Simulation summary

DFT-PBE gives monoclinic Ru2GeSi [No. 4] a d_avg (Ru site to first-shell neighbours) of 2.747 Å.